Calculated properties

* In<sub>0.75</sub>Ga<sub>0.25</sub>As<sub>0.4375</sub>P<sub>0.5625</sub>/Al<sub>x</sub>Ga<sub>1−x</sub>As (x = 0.1875) heterojunction on GaAs(001): HSE06 + spin-orbit coupling electron barrier from In<sub>0.75</sub>Ga<sub>0.25</sub>As<sub>0.4375</sub>P<sub>0.5625</sub> into Al<sub>0.1875</sub>Ga<sub>0.8125</sub>As 0.404 eV, hole barrier from In<sub>0.75</sub>Ga<sub>0.25</sub>As<sub>0.4375</sub>P<sub>0.5625</sub> into Al<sub>0.1875</sub>Ga<sub>0.8125</sub>As 0.0489 eV, computed E<sub>g</sub>(In<sub>0.75</sub>Ga<sub>0.25</sub>As<sub>0.4375</sub>P<sub>0.5625</sub>) 1.08 eV, computed E<sub>g</sub>(Al<sub>0.1875</sub>Ga<sub>0.8125</sub>As) 1.53 eV
* BN(0001) [P6<sub>3</sub>/mmc]/InP(110) [F-43m] stack: r2SCAN+rVV10 with HSE06 band edges hole barrier from BN into InP -1.07 eV, electron barrier from InP into BN 3.06 eV